First-principles data

crystal  case  method  remark  mean bond length of H [Å]  shortest bond of H [Å]  effective coordination number of H
anatase TiO2 with 1 N for O and 1 interstitial H in 16 formula units  lowest arrangement found, stress-free, space group Pm  r2SCAN+rVV10  not checked against measurements  1.026  1.026  1